First-principles data

Sn2O3 (tin sesquioxide) [P2_1/c]
functional: r²SCAN
electron effective mass: 0.89 electron masses

YTaO4 (yttrium tantalate) [P-4m2]
functional: PBE
remark: doubtful
electron effective mass: 0.70 electron masses

LuAlO3 (LuAP) [R32]
functional: LDA
electron effective mass: 0.43 electron masses

TiGe2O6 [C2], uniaxial strain ε = +1.5% along [001]
functional: optB88-vdW
electron effective mass: 1.40 electron masses

15R-silicon carbide, biaxially strained by -0.5% in the (0001) plane
functional: BLYP+D3(BJ)
electron effective mass: 0.37 electron masses
experiment: unstrained SiC (15R, R3m): electron mass = 1 m_e

SnSiC2 [P3m1], biaxially strained by +2.4% in the (0001) plane
functional: RPBE
electron effective mass: 0.39 electron masses

MoW3Te8, sheet
functional: PBE
electron effective mass: 0.46 electron masses

Cu2CN2 [I4/mmm]
functional: vdW-DF-cx
electron effective mass: 0.61 electron masses

CuAlBr4 (copper(I) tetrabromoaluminate) [C2/m]
functional: PBE+D3(BJ)
electron effective mass: 0.36 electron masses

CaCl2 (calcium chloride), isolated sheet, +3% in-plane uniaxial strain perpendicular to the shortest lattice vector
functional: LDA
remark: doubtful
electron effective mass: 0.96 electron masses

AlBaBO3F2 [P-62c], under uniaxial strain of +1.5% in the [0001] direction, other dimensions fixed
functional: WC
electron effective mass: 0.45 electron masses

LiMg6InO8 [P4/mmm]
functional: mBJ
electron effective mass: 0.50 electron masses

GeSi3 [Pmm2], at 1 GPa
functional: GFN1-xTB (tight binding)
remark: doubtful: the gap is so narrow that the bands may be inverted
electron effective mass: 0.33 electron masses

defect chalcopyrite zinc thiogallate
functional: LDA
electron effective mass: 0.21 electron masses

ZnMg5O6 [P31m], +3% (10-10) biaxial strain, out-of-plane dimension fixed
functional: PBEsol
electron effective mass: 0.31 electron masses

GaLiCs2H4F2 [C2/m], under uniaxial strain of +2% in the [001] direction, other dimensions fixed
functional: GLLB-SC
electron effective mass: 0.69 electron masses